Compound & System & Method & Remark & Result \\
\hline
stack of MoSe2, MoSe2 and WSe2 (bottom to top) in AbA BcB CbC stacking & sites lettered from the bottom, anions in capitals, strained to a common lattice & optB86b-vdW & not checked against measurements & vdW gap d_vdW between layers 1 and 2 from the bottom (atomic plane to atomic plane) 3.167 angstrom; vdW gap d_vdW between layers 2 and 3 from the bottom (atomic plane to atomic plane) 3.180 angstrom \\
hydrogenated amorphous silicon carbonitride (SiCN:H) with 39% H (modelled as Si36N22C28H54) & one triplet O2 molecule, at one cell's bottleneck, in a ring of 12 Si, 5 C and 7 N atoms, centred 1.47 Å from the nearest atom of the undisturbed glass, closest contact O to H 2.00 Å, at the transition state & r2SCAN+rVV10 & the glass is a bond-switching model; the search can miss sites where the gas takes an electron or reacts & rigid-host harmonic ω_max of the guest 1580 cm-1; harmonic vibrational frequency of the guest's 2nd highest mode with the glass atoms frozen 270 cm-1; 3rd highest harmonic vibrational wavenumber of the guest in the rigid glass 250 cm-1; 4th highest harmonic frequency of the guest (host atoms fixed) 190 cm-1; 5th highest harmonic frequency of the guest (host atoms fixed) 160 cm-1 \\